DFT results

formula	system	theory	remark	result
unsupported (001) nanosheet comprising 6 cationic layers of orthorhombic Pca21-ZrO2	polar c axis, 1 O replaced by 2 Cl apiece on each surface per 27 Å² cell, faces labeled by the as-cut polarization	HSE06 on r²SCAN+rVV10 geometries	not checked against measurements; the film left that phase as it relaxed, and what it became depends on the search	excess energy normalised to surface area, averaged over both sides, taking the crystal and free HCl and H2O at 0 K as zero 0.945 J m⁻²; energy with respect to the bulk monoclinic (P21/c) phase and isolated HCl and H2O molecules at 0 K 325.0 meV per cation; vacuum level offset ΔE_vac (positive polar face minus negative polar face) -0.01 eV
T-phase (P42/nmc) Hf0.5Zr0.5O2 (001) film with 6 layers of metal ions and vacuum on both sides	orientation given in the axes of a 3.6 × 3.6 × 5.2 Å cell, Hf planes alternating with Zr planes, 3 H2O per surface, in-plane cell area 26 Å²	one-shot HSE06 on r²SCAN+rVV10 orbitals and geometries	not checked against measurements; the film left that phase as it relaxed, and what it became depends on the search	surface excess energy per unit area relative to the parent crystal and gaseous H2O at 0 K, averaged over both sides -0.451 J m⁻²; energy with respect to the bulk monoclinic (P21/c) phase and isolated H2O at 0 K 5.4 meV per cation
unsupported (101) nanosheet comprising 8 cationic layers of orthorhombic Pca21-HfO2	c is the polar axis, O adatoms bound as peroxide, 1 per 36 Å² on each surface	one-shot HSE06 on r²SCAN+rVV10 orbitals and geometries	not checked against measurements; includes the effect of the field from its faces' net charge; it may have no barrier to the lower form; only metastable	surface excess energy per unit area relative to the parent crystal and gaseous O2 at 0 K, averaged over both sides 1.968 J m⁻²; energy with respect to the bulk monoclinic (P21/c) phase and isolated O2 at 0 K 630.7 meV per cation; reaction energy per O added to the bare film as a peroxide from O2 (negative if favourable) 0.084 eV